Simulation summary

ferroelectric Pca2_1 ZrO2(001) film sandwiched between Ti-terminated TiN(111) electrodes under short-circuit conditions, 8 cation planes thick, rock-salt TiN strained to fit the film, abrupt single-domain model, polarization counted from cubic fluorite, with 1/2 O removed for each outermost cation at its top interface, polarized away from the top interface; RPBE on r²SCAN+rVV10 geometries (remark: not checked against measurements; includes any change in the interface's reconstruction); uncorrected reaction energy for oxygen loss from the stoichiometric interface, referred to O2 at 0 K: 4.40 eV per O removed